Simulation summary

SiO2 on polar 4H-SiC surfaces, O vacancy (charge +2; 1.7 Å into the amorphous SiO2 from the interface at the C face (000-1) of 4H-SiC; nearest its centre are O at 2.0 Å, Si at 2.0 Å and O at 2.4 Å) in a stack; PBEsol on HSE06 geometries (remark: atoms' shifts narrowly missed their lab check; one small model of the interface); defect-induced initial-state C 1s core-level shift for one atom 3.0 Å from the defect center: 1.12 eV; defect-induced initial-state Si 2p core-level shift for one atom 3.1 Å from the defect center: 1.24 eV; defect-induced initial-state O 1s core-level shift for one atom 3.2 Å from the defect center: 0.79 eV; defect-induced initial-state C 1s core-level shift for one atom 3.3 Å from the defect center: 1.16 eV; initial-state contribution to the defect-induced Si 2p binding-energy shift ΔE_B of an individual atom 3.5 Å from the defect center (algebraically lower of 2 distinct shifts at that distance): 1.07 eV; initial-state ΔBE(Si 2p) due to the defect (single atom, higher ΔBE of 2 site types 3.5 Å from defect center): 1.32 eV